Simulation summary

Ga2O3 (amorphous), Ga atom (with a share of the trapped electrons; neighbours O at 1.85, 1.89 and 1.97 Å; nearest metal Ga at 2.44 Å; 5.19 Å from the defect) at interstitial H (charge -1; as a hydroxyl; nearest metals Ga at 2.4 Å, Ga at 2.5 Å, Ga at 2.6 Å, Ga at 2.6 Å and Ga at 2.9 Å) / DFT (r2SCAN) (remark: not checked against measurements; a learned potential made the glass; metals trap two of the electrons; includes a lasting rearrangement of the glass; without the cell's charged background, about 0.2 eV higher per unit of positive charge; with the core hole its sign may differ) / initial-state Ga 1s binding-energy shift (relative to its element's mean in the defect-free film): 0.59 eV / initial-state Ga 1s binding-energy shift (relative to the same atom without the defect): 0.17 eV
amorphous gallium-zinc oxide (2:1 Ga:Zn), Ga atom (neighbours O at 1.84, 1.84 and 1.93 Å; H at 1.55 Å; nearest metal Ga at 2.70 Å; 1.55 Å from the defect) at an O vacancy with one H 3.4 Å away (charge +1; as H on metal; the missing O was bonded to 2 Ga and 1 Zn; the metals nearest to the vacant site are Ga at 1.7 Å, Ga at 2.0 Å, Zn at 2.1 Å, Ga at 3.3 Å and Zn at 3.4 Å) / DFT (r2SCAN) (remark: not checked against measurements; a learned potential made the glass; without the cell's charged background, about 0.2 eV higher per unit of positive charge; with the core hole its sign may differ) / initial-state Ga 1s binding-energy shift (relative to its element's mean in the defect-free film): -0.21 eV / initial-state Ga 1s binding-energy shift (relative to the same atom without the defect): -0.62 eV
amorphous Ga-Zn oxide (Ga:Zn = 5:1), Ga atom (bonded to 4 O; 2.47 Å from the defect) at an O vacancy with one H 4.0 Å away (charge +1; as H on metal; the missing O was bonded to 3 Ga; the metals nearest to the vacant site are Ga at 1.7 Å, Ga at 2.1 Å, Ga at 2.4 Å, Ga at 3.0 Å and Ga at 3.4 Å) / DFT (r2SCAN) (remark: not checked against measurements; a learned potential made the glass; includes a lasting rearrangement of the glass; without the cell's charged background, about 0.2 eV higher per unit of positive charge; with the core hole its sign may differ) / initial-state Ga 1s binding-energy shift (relative to its element's mean in the defect-free film): -0.07 eV / initial-state Ga 1s binding-energy shift (relative to the same atom without the defect): -0.30 eV
a-In–Ga–Zn–O with cation ratio In:Ga:Zn = 1:4:1, Ga atom (bonded to 4 O; 3.75 Å from the defect) at an O vacancy (charge +2; the missing O was bonded to 2 Ga and 1 Zn; nearest metals Ga at 2.3 Å, Zn at 2.4 Å, Ga at 2.6 Å, Ga at 3.5 Å and Ga at 3.6 Å) / DFT (r2SCAN) (remark: not checked against measurements; a learned potential made the glass; without the cell's charged background, about 0.2 eV higher per unit of positive charge; with the core hole its sign may differ) / initial-state Ga 1s binding-energy shift (relative to its element's mean in the defect-free film): -0.42 eV / initial-state Ga 1s binding-energy shift (relative to the same atom without the defect): 0.08 eV
amorphous indium-gallium oxide (1:5 In:Ga), Ga atom (bonded to 4 O; 3.87 Å from the defect) (the higher in shift of 2 such) at an O vacancy (charge +2; the missing O was bonded to 3 Ga; nearest metals Ga at 1.8 Å, Ga at 1.9 Å, Ga at 3.3 Å, Ga at 3.5 Å and Ga at 3.6 Å) / DFT (r2SCAN) (remark: not checked against measurements; a learned potential made the glass; includes a lasting rearrangement of the glass; without the cell's charged background, about 0.2 eV higher per unit of positive charge; with the core hole its sign may differ) / initial-state Ga 1s binding-energy shift (relative to its element's mean in the defect-free film): 0.72 eV / initial-state Ga 1s binding-energy shift (relative to the same atom without the defect): 0.79 eV
amorphous indium-gallium oxide (1:2 In:Ga), Ga atom (bonded to 4 O; 3.34 Å from the defect) at an O vacancy holding one H (charge -1; as H on metal; the missing O was bonded to 1 In and 3 Ga; nearest metals Ga at 1.4 Å, Ga at 2.0 Å, Ga at 2.3 Å, In at 3.1 Å and Ga at 3.3 Å) / DFT (r2SCAN) (remark: not checked against measurements; a learned potential made the glass; metals trap two of the electrons, and in HSE06 such forms are almost never as stable as charge +1; without the cell's charged background, about 0.2 eV higher per unit of positive charge; with the core hole its sign may differ) / initial-state Ga 1s binding-energy shift (relative to its element's mean in the defect-free film): -0.01 eV / initial-state Ga 1s binding-energy shift (relative to the same atom without the defect): -0.30 eV
amorphous In-Ga-Zn oxide (In:Ga:Zn = 2:3:1), Ga atom (neighbours O at 1.87, 1.92, 2.02 and 2.12 Å; H at 1.63 Å; nearest metal In at 3.02 Å; 1.63 Å from the defect) at an O vacancy holding one H (charge +1; as H on metal; the missing O was bonded to 1 In and 2 Ga; nearest metals Ga at 1.6 Å, In at 2.5 Å, Ga at 2.8 Å, Ga at 2.8 Å and In at 3.2 Å) / DFT (r2SCAN) (remark: not checked against measurements; a learned potential made the glass; includes a lasting rearrangement of the glass; without the cell's charged background, about 0.2 eV higher per unit of positive charge; with the core hole its sign may differ) / initial-state Ga 1s binding-energy shift (relative to its element's mean in the defect-free film): 0.30 eV / initial-state Ga 1s binding-energy shift (relative to the same atom without the defect): 0.31 eV
a-In–Ga–Zn–O with cation ratio In:Ga:Zn = 1:2:1, Ga atom (bonded to 4 O; 2.89 Å from the defect) at interstitial H (charge +1; as a hydroxyl; nearest metals Ga at 2.4 Å, Ga at 2.8 Å, Ga at 2.8 Å, Zn at 2.8 Å and Ga at 2.9 Å) / DFT (r2SCAN) (remark: not checked against measurements; a learned potential made the glass; includes a lasting rearrangement of the glass; without the cell's charged background, about 0.2 eV higher per unit of positive charge; with the core hole its sign may differ) / initial-state Ga 1s binding-energy shift (relative to its element's mean in the defect-free film): 0.52 eV / initial-state Ga 1s binding-energy shift (relative to the same atom without the defect): 0.52 eV
amorphous gallium-zinc oxide (1:1 Ga:Zn), Ga atom (bonded to 4 O; 3.83 Å from the defect) at an O vacancy holding two H (charge +2; as one H on metal and a hydroxyl; the missing O was bonded to 1 Ga and 2 Zn; nearest metals Ga at 1.7 Å, Zn at 2.1 Å, Zn at 2.1 Å, Zn at 2.9 Å and Zn at 3.8 Å) / DFT (r2SCAN) (remark: not checked against measurements; a learned potential made the glass; without the cell's charged background, about 0.2 eV higher per unit of positive charge; with the core hole its sign may differ) / initial-state Ga 1s binding-energy shift (relative to its element's mean in the defect-free film): 0.42 eV / initial-state Ga 1s binding-energy shift (relative to the same atom without the defect): 0.18 eV